DFT results

Crystal & Space group & Theory & Result \\
\hline
Ni2Cr & Fmmm, No. 69 & DFT (LDA) & density of states within about 0.4 eV of the Fermi energy 1.138 states/eV per atom; maximum atom-resolved spin moment 0.547 μB \\
Hf2Zr2Pt3Au & P1 & hybrid DFT (HSE06) & density of states within about 0.4 eV of the Fermi energy 0.638 states/eV per atom \\
PbSi2Ge3 & C222, No. 21 & DFT (PBEsol) & density of states within about 0.4 eV of the Fermi energy 0.076 states/eV per atom; configurational energy (C2221 ordering taken as zero) 17.16 meV atom⁻¹ \\
Cu3SbSe4 & Fmm2, No. 42 & hybrid DFT (HSE06) & density of states within about 0.4 eV of the Fermi energy 0.114 states/eV per atom \\